At the PBEsol level, Co7Ni5 in Pmm2 shows a density of states N(E) averaged over approximately E_F ± 0.4 eV of 1.137 states/eV per atom, a spin polarisation of the electronic states near the Fermi level of -62.43 % and a maximum atom-resolved spin moment of 1.699 μB. According to HSE06, a S_O center (next to 2 Cu) in Ca2CuO3 in Immm (1 in 15) has a density of states N(E) averaged over approximately E_F ± 0.4 eV of 0.103 states/eV per atom. According to WC, Cu5O8 in F-43m has a density of states N(E) averaged over approximately E_F ± 0.4 eV of 0.765 states/eV per atom, a spin polarisation of the electronic states near the Fermi level of 43.56 % and a maximum atom-resolved spin moment of 0.518 μB. At the r2SCAN+rVV10 level, Hf3TaS2Te3Se3 in Pm shows a density of states N(E) averaged over approximately E_F ± 0.4 eV of 0.338 states/eV per atom. According to MS-PBEl, a neutral Cu-on-Ni antisite in Ni2Cu13 in P-1 (30-atom cell) has a density of states N(E) averaged over approximately E_F ± 0.4 eV of 0.382 states/eV per atom. At the MVS level, a Cd_Hg center in HgGeSe in P3m1 (1 in 9) shows a density of states N(E) averaged over approximately E_F ± 0.4 eV of 0.214 states/eV per atom. At the r²SCAN level, a neutral V_Ni center in Co3Ni in P6_3/mmc (24-atom cell) shows a density of states N(E) averaged over approximately E_F ± 0.4 eV of 0.708 states/eV per atom, a spin polarisation of the electronic states near the Fermi level of -62.58 %, a total spin moment per cell of 36.04 μB and a maximum atom-resolved spin moment of 1.957 μB. According to PBEsol, a neutral V_As center in MnRu2As in P4/mmm (32-atom cell) has a density of states N(E) averaged over approximately E_F ± 0.4 eV of 0.551 states/eV per atom, a spin polarisation of the electronic states near the Fermi level of 52.39 %, a total spin moment per cell of 26.45 μB and a maximum atom-resolved spin moment of 3.212 μB.